First-principles data

Hg3CdSe4 in Pmn21 by r2SCAN+rVV10 → compression modulus 52 GPa
C12H12CoN10O2S2 in P21/c by r2SCAN+rVV10 → electric field gradient (EFG) Vzz at cobalt nuclei -12.1 ×10²¹ V/m², cobalt electric field gradient (EFG) asymmetry parameter 0.94, Co quadrupolar coupling constant CQ (absolute value) 122 MHz, position of the highest-frequency peak in the cobalt NQR spectrum 23.7 MHz, electric field gradient (EFG) Vzz at oxygen nuclei -13.1 ×10²¹ V/m², oxygen electric field gradient (EFG) asymmetry parameter 0.75
GdNiAl in P-62m by r2SCAN meta-GGA → number of electrons in occupied 3p states per Al atom 2.3, centre of gravity of the occupied Al 3p states with respect to the Fermi energy -2.59 eV
Pt4Cu3Ga in I4/mmm by r2SCAN meta-GGA → elastic shear modulus 64.8 GPa, modulus of elasticity 177 GPa, ν 0.36, density ρ 15.8 g/cm3, bulk modulus 212 GPa, elastic anisotropy index Aᵁ 1.6
In2GeTe4 in I-42m by r2SCAN+rVV10 → ε″ (interband, 3 eV) 9.6, ε″ (interband, 5 eV) 9.1
AgPtF4 in I4/mcm by HSE06 hybrid DFT → calculated direct band gap 1.48 eV
C16H32CuN14O6 in P-1 by r2SCAN+rVV10 → absolute difference between majority- and minority-spin VBM energies 0.55 eV, energy separation between the spin-up and spin-down conduction band minima 0.71 eV
Mn6CoRu in Cmmm by r2SCAN + SOC → magneto-crystalline anisotropy energy density K_MCA 0.39 MJ/m³, MCA energy 0.038 meV per magnetic atom, μ₀H_a 1.0 T, magnetic hardness parameter 0.73, theoretical maximum energy product 185 kJ/m³, spin magnetisation 0.97 T
Zr4FePt in I422 by r2SCAN meta-GGA → ε″ (interband, 3 eV) 14, ε″ (interband, 5 eV) 10
LaAg2Zn5 in Immm by r2SCAN meta-GGA → average QTAIM charge of La 1.54 e, average QTAIM charge of Ag -0.66 e, average QTAIM charge of Zn -0.05 e
Rb2PbI2F2 in I4/mmm by r2SCAN+rVV10 shifted to the HSE06 gap → direct absorption onset at α = 1 μm⁻¹ 3.91 eV, calculated absorption onset energy minus bandgap 0.03 eV, direct absorption onset at α = 10 μm⁻¹ 4.71 eV, direct absorption coefficient at 589 nm 0.00 per μm, ideal solar cell efficiency for a 0.5 μm thick absorber with direct absorption only 0.1 %
SrHPO3·H2O in P21/c by r2SCAN+rVV10 → elastic stiffness C11 47.4 GPa, elastic stiffness C12 23.3 GPa, elastic stiffness C13 35.5 GPa, elastic stiffness C22 104 GPa, elastic stiffness C23 37.0 GPa, elastic stiffness C33 92.0 GPa
Tl2PbHfSe4 in C2/c by r2SCAN+rVV10 → elastic stiffness C46 11.6 GPa
avogadrite (KBF4) in Pnma by r2SCAN meta-GGA → elastic stiffness C44 5.2 GPa, elastic stiffness C55 14.1 GPa, elastic stiffness C66 11.8 GPa
Ag2Zn4Al3 in C2/m by r2SCAN meta-GGA → average QTAIM charge of Ag -0.41 e, average QTAIM charge of Zn -0.36 e, average QTAIM charge of Al 0.76 e
SrCaCdO2Cl2 in Cm by r2SCAN meta-GGA → energy above the convex hull 77 meV atom⁻¹, cohesive energy 4.32 eV/atom, density ρ 3.91 g/cm3
Rb3K3SrI8 in R-3m by HSE06 hybrid DFT → calculated direct band gap 5.06 eV, calculated band gap including spin-orbit coupling 4.71 eV, calculated smallest direct gap including spin–orbit coupling (SOC) 4.71 eV
TiTa6Nb5 in Immm by r2SCAN meta-GGA → average QTAIM charge of Ti 1.04 e, average QTAIM charge of Ta -0.20 e, average QTAIM charge of Nb 0.04 e
Lu5GaS9 in P-1 by r2SCAN meta-GGA → ratio of bulk to shear moduli (K/G) 1.61, P-wave velocity VP 4.17 km s⁻¹, shear sound velocity 2.43 km s⁻¹, average sound velocity 2.69 km s⁻¹, T_Debye 278 K, minimum lattice thermal conductivity 0.60 W/(m·K)
Sr4Ag2N in I4/mmm by r2SCAN meta-GGA → number of electrons in occupied 4d states per Ag atom 9.9, centre of gravity of the occupied Ag 4d states with respect to the Fermi energy -4.81 eV, number of electrons in occupied 2p states per N atom 4.9, centre of gravity of the occupied N 2p states with respect to the Fermi energy -1.69 eV
Li2Ca2BiSb in P-6m2 by r2SCAN+rVV10 → CBM effective mass 0.42 m0
BaIrIn in C2/m by r2SCAN meta-GGA → position of the reflectivity dip 520 nm, reflectance at the dip 38 %
Ba2Pd2Ga in C2/c by r2SCAN meta-GGA → ε″ (interband, 0.5 eV) 49, ε″ (interband, 0.75 eV) 46, ε″ (interband, 1 eV) 35, ε″ (interband, 1.25 eV) 26, ε″ (interband, 1.5 eV) 19, ε″ (interband, 2 eV) 15
BaAgAu2Zn2 in P-3m1 by r2SCAN meta-GGA → 5d-projected local density of states at the Fermi level per eV per barium atom 0.40, 4d-projected local density of states at the Fermi level per eV per silver atom 0.029, 5d-projected local density of states at the Fermi level per eV per gold atom 0.048, 3d-projected local density of states at the Fermi level per eV per zinc atom 0.003